- the reaction cyclo[CH(SiCl2)CHCHCHCH]* → cyclo[CH(SiCl)CHCHCHCH]* + Cl* on Si-terminated NiSi2(111): rev-vdW-DF2 d(Si–Cl) at the transition state for the bond being cleaved 2.57 Å, absolute value of the transition-state imaginary frequency, frozen slab 94 1/cm, q_Bader(ads) at the TS -1.40 e, ZPE correction to the forward barrier -0.03 eV
- SiCl3* -> SiCl2* + Cl* on δ-Ni2Si(100) with Ni termination, in the b < a < c setting: rev-vdW-DF2 d(Si–Cl) at the transition state for the bond being cleaved 2.92 Å, absolute value of the transition-state imaginary frequency, frozen slab 68 1/cm, q_Bader(ads) at the TS -0.25 e, ZPE correction to the forward barrier -0.02 eV
- the reaction Si2Cl6* → SiCl2SiCl3* + Cl* on Si-terminated CoSi2(111): rev-vdW-DF2 d(Si–Cl) at the transition state for the bond being cleaved 2.25 Å, absolute value of the transition-state imaginary frequency, frozen slab 62 1/cm, q_Bader(ads) at the TS -0.28 e, ZPE correction to the forward barrier -0.03 eV
- SiHCl(a) → SiH(a) + Cl(a) on the Ir(111) facet: rev-vdW-DF2 d(Si–Cl) at the transition state for the bond being cleaved 2.60 Å, absolute value of the transition-state imaginary frequency, frozen slab 115 1/cm, q_Bader(ads) at the TS 0.76 e, ZPE correction to the forward barrier -0.02 eV
- the reaction SiClF3* → SiF3* + Cl* on Si-terminated MnP-type RhSi(011) (axes b < a < c): rev-vdW-DF2 d(Si–Cl) at the transition state for the bond being cleaved 2.21 Å, absolute value of the transition-state imaginary frequency, frozen slab 108 1/cm, q_Bader(ads) at the TS -0.34 e, ZPE correction to the forward barrier -0.03 eV
- cleavage of chlorine from surface-bound SiCl3CH3, with SiCl2CH3 and Cl both staying adsorbed, on tetragonal MoSi2(112) terminated by silicon: rev-vdW-DF2 d(Si–Cl) at the transition state for the bond being cleaved 2.19 Å, absolute value of the transition-state imaginary frequency, frozen slab 80 1/cm, q_Bader(ads) at the TS -0.32 e, ZPE correction to the forward barrier -0.02 eV
- SiCl3CH3* → SiCl2CH3* + Cl* on the Si-terminated TaSi2(10-12) surface: rev-vdW-DF2 d(Si–Cl) at the transition state for the bond being cleaved 2.28 Å, absolute value of the transition-state imaginary frequency, frozen slab 56 1/cm, q_Bader(ads) at the TS -0.29 e, ZPE correction to the forward barrier -0.03 eV
- the reaction SiCl3N(CH3)2* → SiCl2N(CH3)2* + Cl* on Ru/Si-terminated CsCl-type RuSi(110): rev-vdW-DF2 d(Si–Cl) at the transition state for the bond being cleaved 2.18 Å, absolute value of the transition-state imaginary frequency, frozen slab 89 1/cm, q_Bader(ads) at the TS -0.19 e, ZPE correction to the forward barrier -0.02 eV
- SiCl2N(CH3)2_ads → SiClN(CH3)2_ads + Cl_ads on silicon-terminated TiSi2(111) with the C54 structure: rev-vdW-DF2 d(Si–Cl) at the transition state for the bond being cleaved 2.70 Å, absolute value of the transition-state imaginary frequency, frozen slab 89 1/cm, q_Bader(ads) at the TS -0.85 e, ZPE correction to the forward barrier -0.02 eV
- surface reaction SiClN(CH3)2* → SiN(CH3)2* + Cl* on the Si-terminated IrSi(011) surface (axes b < a < c): rev-vdW-DF2 d(Si–Cl) at the transition state for the bond being cleaved 2.51 Å, absolute value of the transition-state imaginary frequency, frozen slab 90 1/cm, q_Bader(ads) at the TS -0.12 e, ZPE correction to the forward barrier -0.03 eV
- SiCl3* dissociation to SiCl2* + Cl* on the NiSi(111) surface exposing both Ni and Si: rev-vdW-DF2 d(Si–Cl) at the transition state for the bond being cleaved 2.98 Å, absolute value of the transition-state imaginary frequency, frozen slab 45 1/cm, q_Bader(ads) at the TS -0.47 e, ZPE correction to the forward barrier -0.02 eV
- surface reaction SiClF3* → SiF3* + Cl* on the Si-terminated PtSi(011) surface (axes b < a < c): rev-vdW-DF2 d(Si–Cl) at the transition state for the bond being cleaved 2.19 Å, absolute value of the transition-state imaginary frequency, frozen slab 49 1/cm, q_Bader(ads) at the TS -0.28 e, ZPE correction to the forward barrier -0.03 eV